DFT results

According to PBE+D3(BJ), a sheet of α-PtO2 (P-3m1) (3 layers) has an average nearest-neighbor distance of 2.045 Å, a distance between the outermost atomic planes of 10.31 Å and an avg. interlayer spacing of 4.209 Å.